Computed values

Within TASK, Mg4BeSe2Te3 in Imm2 (remark: doubtful) is found to have a harmonic average of the effective mass of holes over crystal directions of 0.676 m₀. Within r²SCAN, Cs2Mg2PAs in P4mm (remark: doubtful) is found to have a harmonic average of the effective mass of holes over crystal directions of 0.824 m₀. Ba2CdO3 in P-3m1 was studied in optB88-vdW, where its harmonic average of the effective mass of holes over crystal directions equals 0.989 m₀. Within r²SCAN, KCaSb in P4/nmm (remark: doubtful) is found to have a harmonic average of the effective mass of holes over crystal directions of 2.253 m₀.